Calculated properties

| crystal | space group | case | theory | remark | result |
|---|---|---|---|---|---|
| PtVSi | F-43m | lattice fixed to that of VCoSi | rSCAN | - | electronic DOS in a window of about ±0.2 eV centered on the Fermi energy 0.517 states/eV per atom; average electron speed at the Fermi level 2.564 10⁵ m/s; electron spin polarization in an energy window around E<sub>F</sub> 86.10 %; highest spin magnetic moment among all atomic sites 0.972 μ_B |
| Al<sub>2</sub>Ga<sub>2</sub>N<sub>3</sub>Sb | Pm | - | rSCAN | - | electronic DOS in a window of about ±0.2 eV centered on the Fermi energy 0.147 states/eV per atom |
| PbGe<sub>9</sub> | Imm2 | uniaxially strained by -1.5% along [100] | GFN1-xTB (tight binding) | - | electronic DOS in a window of about ±0.2 eV centered on the Fermi energy 0.054 states/eV per atom; E<sub>strain</sub> 1.344 meV/atom; uniaxial stress (tension positive) -1.133 GPa |
| AuNi<sub>7</sub> | Fm-3m | +1.5% [110]/[001] shear strain | PBEsol | - | electronic DOS in a window of about ±0.2 eV centered on the Fermi energy 1.678 states/eV per atom; electron spin polarization in an energy window around E<sub>F</sub> -80.35 %; highest spin magnetic moment among all atomic sites 0.702 μ_B; E<sub>strain</sub> 1.010 meV/atom; shear component of the stress tensor 1.931 GPa |
| NbHfS<sub>4</sub> | - | atomically thin sheet | MS2 | - | electronic DOS in a window of about ±0.2 eV centered on the Fermi energy 0.360 states/eV per atom |
| Sn<sub>2</sub>Cu | I4/mmm | - | LDA | - | electronic DOS in a window of about ±0.2 eV centered on the Fermi energy 0.386 states/eV per atom; average electron speed at the Fermi level 10.04 10⁵ m/s |
| SnAuMgCd | F-43m | - | SCAN | - | electronic DOS in a window of about ±0.2 eV centered on the Fermi energy 0.442 states/eV per atom; average electron speed at the Fermi level 10.44 10⁵ m/s |
| NaInO | P4/mmm | biaxially strained by +1% in the (001) plane, cell otherwise fixed | r²SCAN | - | electronic DOS in a window of about ±0.2 eV centered on the Fermi energy 0.200 states/eV per atom |
| CrVN<sub>2</sub> | Pmm2 | lattice fixed to that of NbCrN<sub>2</sub> | PBEsol | - | electronic DOS in a window of about ±0.2 eV centered on the Fermi energy 0.504 states/eV per atom; average electron speed at the Fermi level 2.456 10⁵ m/s; electron spin polarization in an energy window around E<sub>F</sub> -4.47 %; highest spin magnetic moment among all atomic sites 0.375 μ_B |
| Ta2NbVC3 | R3m | at 5 GPa | PBE | - | electronic DOS in a window of about ±0.2 eV centered on the Fermi energy 0.429 states/eV per atom |
| SnFe<sub>2</sub>PbO<sub>6</sub> | Fm-3m | - | PBEsol | - | electronic DOS in a window of about ±0.2 eV centered on the Fermi energy 0.399 states/eV per atom; electron spin polarization in an energy window around E<sub>F</sub> -2.69 %; highest spin magnetic moment among all atomic sites 2.718 μ_B |
| MoW | Cmmm | - | PW91 | - | electronic DOS in a window of about ±0.2 eV centered on the Fermi energy 0.546 states/eV per atom; average electron speed at the Fermi level 7.563 10⁵ m/s |
| LaAu<sub>3</sub>SiAl | P2/m | - | optB88-vdW | - | electronic DOS in a window of about ±0.2 eV centered on the Fermi energy 0.393 states/eV per atom |
| TiMoCSi | R3m | +3.6% shear strain between [11-20] and [1-100] | PBEsol | - | electronic DOS in a window of about ±0.2 eV centered on the Fermi energy 0.773 states/eV per atom; average electron speed at the Fermi level 3.519 10⁵ m/s; E<sub>strain</sub> 3.509 meV/atom; shear component of the stress tensor 2.522 GPa |
| CoFe<sub>2</sub>Mn<sub>2</sub> | Cm | biaxially strained by +3.6% in the (001) plane, cell otherwise fixed | r²SCAN | - | electronic DOS in a window of about ±0.2 eV centered on the Fermi energy 1.085 states/eV per atom; electron spin polarization in an energy window around E<sub>F</sub> -17.19 %; highest spin magnetic moment among all atomic sites 2.902 μ_B |
| PtTiSi<sub>2</sub> | Pmn2<sub>1</sub> | -3% biaxial strain parallel to (100) | PBE | - | electronic DOS in a window of about ±0.2 eV centered on the Fermi energy 0.478 states/eV per atom; E<sub>strain</sub> 17.61 meV/atom; ⟨σ<sub>∥</sub>⟩ (tension positive) -6.741 GPa |
| MoW<sub>7</sub> | P-4m2 | - | r²SCAN | - | electronic DOS in a window of about ±0.2 eV centered on the Fermi energy 0.297 states/eV per atom |
| ScYN2 | P4/mmm | on the lattice of ScInN2 | LDA | doubtful | electronic DOS in a window of about ±0.2 eV centered on the Fermi energy 0.036 states/eV per atom |
| TaFeBa<sub>2</sub>O<sub>6</sub> | P4/mmm | uniaxially strained by -2.4% along [100] | PBE | not the ground state | electronic DOS in a window of about ±0.2 eV centered on the Fermi energy 0.230 states/eV per atom; electron spin polarization in an energy window around E<sub>F</sub> -56.19 %; highest spin magnetic moment among all atomic sites 3.468 μ_B; E<sub>strain</sub> 6.494 meV/atom; uniaxial stress (tension positive) -6.224 GPa |
| MnCr<sub>3</sub>Se<sub>4</sub> | P2/m | uniaxially strained by +2.4% along [100] | PBEsol | - | electronic DOS in a window of about ±0.2 eV centered on the Fermi energy 0.706 states/eV per atom; electron spin polarization in an energy window around E<sub>F</sub> -14.85 %; highest spin magnetic moment among all atomic sites 3.477 μ_B; E<sub>strain</sub> 2.743 meV/atom; uniaxial stress (tension positive) 2.414 GPa |
| FeCuGaAl | P4mm | at 8 GPa | PW91 | - | electronic DOS in a window of about ±0.2 eV centered on the Fermi energy 0.427 states/eV per atom; average electron speed at the Fermi level 4.475 10⁵ m/s |
| PbSiGe | Cm | - | PBE | - | electronic DOS in a window of about ±0.2 eV centered on the Fermi energy 0.116 states/eV per atom |
| FeB-type YNi | Pnma | - | PBE | - | electronic DOS in a window of about ±0.2 eV centered on the Fermi energy 0.745 states/eV per atom |
| CoIrRuW | Pmmm | - | PBEsol | - | electronic DOS in a window of about ±0.2 eV centered on the Fermi energy 0.527 states/eV per atom; average electron speed at the Fermi level 4.689 10⁵ m/s |
| Au<sub>2</sub>Ba | P6/mmm | - | PBE | - | electronic DOS in a window of about ±0.2 eV centered on the Fermi energy 0.303 states/eV per atom; average electron speed at the Fermi level 7.070 10⁵ m/s; intraband plasma frequency ω<sub>p</sub> (isotropic average) 4.095 eV; ħω_p,ab 4.490 eV; unscreened plasma frequency along c 3.158 eV; direction-averaged resistivity scaling figure of merit (ρ<sub>0λ</sub>) 24.36 10⁻¹⁶ Ω m² |
| K2ZrWO6 | P4/mmm | -0.8% biaxial strain in the (100) plane | PBEsol | - | electronic DOS in a window of about ±0.2 eV centered on the Fermi energy 0.098 states/eV per atom; E<sub>strain</sub> 2.465 meV/atom; ⟨σ<sub>∥</sub>⟩ (tension positive) -3.359 GPa |
| SiGe | P63/mmc | - | LDA | - | electronic DOS in a window of about ±0.2 eV centered on the Fermi energy 0.356 states/eV per atom; average electron speed at the Fermi level 11.21 10⁵ m/s; G<sub>VRH</sub> 31.92 GPa; Hill-averaged Young's modulus 85.03 GPa; relative energy E<sub>rel</sub> (reference: Imm2 structure) 337.1 meV/atom; isotropic Poisson ratio (VRH) 0.332 |
| NbTa | Cmmm | lattice fixed to that of TaMo | PBEsol | - | electronic DOS in a window of about ±0.2 eV centered on the Fermi energy 1.283 states/eV per atom; average electron speed at the Fermi level 5.729 10⁵ m/s; G<sub>VRH</sub> 58.94 GPa; Hill-averaged Young's modulus 164.1 GPa; isotropic Poisson ratio (VRH) 0.392; longitudinal sound velocity v<sub>l</sub> (polycrystalline) 4.889 km s⁻¹ |
| CdCuO2 | P3m1 | +2.4% uniaxial strain along [0001] | LDA | - | electronic DOS in a window of about ±0.2 eV centered on the Fermi energy 0.726 states/eV per atom; highest spin magnetic moment among all atomic sites 0.001 μ_B |
| Na2Ti2Sb2O | I4/mmm | +2.4% biaxial strain in the (001) plane, other dimensions held | PBEsol | - | electronic DOS in a window of about ±0.2 eV centered on the Fermi energy 0.580 states/eV per atom; electron spin polarization in an energy window around E<sub>F</sub> -10.69 %; highest spin magnetic moment among all atomic sites 0.202 μ_B |
| ZrS<sub>2</sub> | Fm-3m | - | PBEsol | doubtful | electronic DOS in a window of about ±0.2 eV centered on the Fermi energy 0.199 states/eV per atom |
| CoTiSr<sub>2</sub>O<sub>6</sub> | P4/mmm | - | PBEsol | - | electronic DOS in a window of about ±0.2 eV centered on the Fermi energy 0.429 states/eV per atom; electron spin polarization in an energy window around E<sub>F</sub> -87.40 % |